Computed values

| Compound | Space group | Theory | Electron effective mass me* along the c direction [m_0] | Electron effective mass along the b axis [m_0] | Electron effective mass me* along the a direction [m_0] |
|---|---|---|---|---|---|
| InVO4 | Pnc2 | r²SCAN | 2.5 | 2.7 | 4.4 |